* SnAg<sub>2</sub>BaS<sub>2</sub>Se<sub>2</sub> in C2, (1 0 0) surface, t<sub>film</sub> = 8.2 Å: r²SCAN+SOC electron affinity χ 3.82 eV
* Pd<sub>6</sub>Pt<sub>2</sub>Nb in C2/m, (0 0 1) surface, t<sub>film</sub> = 17.7 Å: HISS theoretical band-gap energy 0.00 eV
* Ti2Te3 in C2/m: r²SCAN+SOC (remark: doubtful: it includes the strain energy of another functional's geometry) ΔH<sub>f</sub> -0.81 eV/atom
* RuIr4Co3 in P4/mmm, (110) surface, 7.5 Å film: DFT (PBEsol) density of states within about 0.2 eV of the Fermi energy 1.427 states/eV per atom, spin polarization ratio near the Fermi energy -12.78 %, largest local spin magnetic moment μ<sub>spin</sub> 1.491 μ_B
* Al<sub>2</sub>MgSe<sub>4</sub> in I-4, substitutional Sb on the Se site (Sb<sub>Se</sub>), site fraction 1/20: DFT (PBEsol) ΔE<sub>sub</sub> 2.61 eV
* FeCs<sub>4</sub>O<sub>3</sub> in P-1, substitutional Al on the Fe site (Al<sub>Fe</sub>), site fraction 1/4: HSE06 hybrid DFT ΔE<sub>sub</sub> -1.69 eV
* Al<sub>2</sub>PdPt<sub>2</sub>MnTi<sub>2</sub> in P-4m2, neutral Pt vacancy (V<sub>Pt</sub>) (next to 4 Al, 4 Mn and 4 Ti), 32-atom supercell: HSE06 hybrid DFT density of states within about 0.4 eV of the Fermi energy 0.343 states/eV per atom
* Ir2Pt, (010) film, about 12 Å thick, with Co for the outermost Ir: HSE06 hybrid DFT magnetic moment 0.69 μB per atom
* Cu<sub>2</sub>Ir in P-3m1, (0001) surface, t<sub>film</sub> = 18.8 Å: WC density of states within about 0.2 eV of the Fermi energy 0.714 states/eV per atom
* InAlV<sub>16</sub> in C2/m: PET-MAD-S 1.6 (machine-learned potential) bulk modulus K 147 GPa
* rocksalt SnSe in Fm-3m, substitutional Si on the Se site (Si<sub>Se</sub>), site fraction 1/16: revTPSS (remark: doubtful: it includes the strain energy of another functional's geometry) ΔE<sub>sub</sub> 2.02 eV
* VTiZrN<sub>3</sub> in P3m1: DFT-LDA (remark: doubtful: the cell's symmetry or starting geometry may have kept it from a lower structure) density of states within about 0.4 eV of the Fermi energy 0.561 states/eV per atom
* WNiO<sub>4</sub> in P2<sub>1</sub>/c, (0 0 1) surface, t<sub>film</sub> = 10.0 Å: HSEsol VBM depth below vacuum 8.07 eV
* Y<sub>3</sub>Ge<sub>4</sub> in Cmcm: BLYP (remark: doubtful: it includes the strain energy of another functional's geometry) ΔH<sub>f</sub> -0.68 eV/atom
* Zn<sub>3</sub>Mg<sub>2</sub>S<sub>2</sub>Te<sub>3</sub> in R3m, (11-20) surface, t<sub>film</sub> = 4.2 Å: SevenNet-l3i5 (machine-learned potential) surface formation energy 0.18 J/m²
* GaInB<sub>2</sub>N<sub>4</sub> in I-42m: vdW-DF2 theoretical largest energy gap near the Fermi level 2.385 eV, theoretical energy of the lowest unoccupied state relative to the highest occupied state 2.385 eV
* CdI2-type SiS<sub>2</sub>, substitutional vanadium on the Si site, site fraction 1/9: r²SCAN+D3(BJ) total spin moment m<sub>s</sub> of the cell 1 μ_B, largest local spin magnetic moment μ<sub>spin</sub> 1.085 μ_B
* PdCs<sub>2</sub>Te<sub>2</sub> in Immm, (0 1 0) surface, t<sub>film</sub> = 16.4 Å: HSE06 hybrid DFT electron affinity χ 3.14 eV
* Zr2Sn3S7Se3 in Cm, sheet, 1 layer: r²SCAN+rVV10 (remark: doubtful: it includes the strain energy of another functional's geometry) ΔH<sub>f</sub> -0.95 eV/atom
* Cu2CdO4 in I41/a, Hg substituting for Cd, 1 in 4: r2SCAN meta-GGA length of lattice vector a 5.676 Å, c-axis length 9.357 Å, mean distance between the dopant and its 8 nearest neighbours 2.451 Å, relative variation of the volume per atom 0.990 %
* Ti<sub>4</sub>PbZnN<sub>2</sub> in P-6m2, substitutional Co on the Ti site (Co<sub>Ti</sub>) (site 2 of 2), site fraction 1/16: HISS density of states within about 0.4 eV of the Fermi energy 0.373 states/eV per atom
* beta-As2Te3 in R-3m, Y substituting for Te (3-fold site), 1 in 21: SevenNet-l3i5+D3(BJ) (machine-learned potential) ΔE<sub>sub</sub> -1.86 eV
* GaAlHgSe<sub>2</sub> in C2/m: DFT (PBEsol) reciprocal of the direction-averaged inverse hole effective mass 0.321 m_0, modulus of rigidity (Hill average) 10.11 GPa, Young's modulus E in the Hill approximation 25.98 GPa, highest zone-center phonon frequency of the computed cell 394.9 1/cm, ΔE<sub>mix</sub> vs. C2/m HgGa<sub>2</sub>Se<sub>2</sub> and C2/m HgAl<sub>2</sub>Se<sub>2</sub> -12.64 meV per atom, Poisson's ratio from the Hill-averaged bulk and shear moduli 0.285
* FeLa<sub>2</sub>MgSe<sub>5</sub>S in P1: DFT (PBEsol) average distance from Se to its 2 nearest neighbors 2.538 Å
* NiFe<sub>2</sub>W in I-4m2: DFT (PBEsol) length of lattice vector a 3.612 Å, c-axis length 7.125 Å
* PuBr3-type NdBr<sub>3</sub>, atomically thin sheet, 2 ML: rVV10+SOC electron affinity χ 6.19 eV
* InSc<sub>5</sub>YN<sub>7</sub> in R3m, substitutional Pb on the Sc site (Pb<sub>Sc</sub>) (site 2 of 5), site fraction 1/15: DFT (PBEsol) (remark: doubtful) total spin moment m<sub>s</sub> of the cell 0.339 μ_B, largest local spin magnetic moment μ<sub>spin</sub> 0.067 μ_B
* Ag2CdSiS2Se2 in Fmm2, P substituting for S, 1 in 8: r2SCAN meta-GGA length of lattice vector a 7.940 Å, cell length b 8.141 Å, c-axis length 11.84 Å, mean dopant–nearest-neighbour distance 2.204 Å, relative variation of the volume per atom -0.087 %
* Ca<sub>2</sub>GeP<sub>2</sub> in Cmc2<sub>1</sub>, (1 0 0) surface, t<sub>film</sub> = 7.6 Å: r²SCAN+D3(BJ) electron affinity χ 2.53 eV
* Ni<sub>4</sub>Rh<sub>3</sub> in I4/mmm, (1 0 1) surface, t<sub>film</sub> = 7.8 Å: r2SCAN meta-GGA avg. NN distance r<sub>NN</sub> 2.451 Å, vertical distance between the film's topmost and bottommost nuclei 6.982 Å, min. internuclear distance 2.379 Å
* AlCuRh<sub>14</sub> in P4/mmm, neutral antisite Al on the Rh sublattice (Al<sub>Rh</sub>) (site 4 of 5), 32-atom supercell: DFT (PBEsol) density of states within about 0.4 eV of the Fermi energy 1.208 states/eV per atom
* TiMn2Al in Fm-3m, neutral Ti-on-Al antisite, 32-atom cell: r²SCAN+rVV10 (remark: doubtful) density of states within about 0.4 eV of the Fermi energy 0.595 states/eV per atom, spin polarization ratio near the Fermi energy -41.97 %, total spin moment m<sub>s</sub> of the cell 23.61 μ_B, largest local spin magnetic moment μ<sub>spin</sub> 2.260 μ_B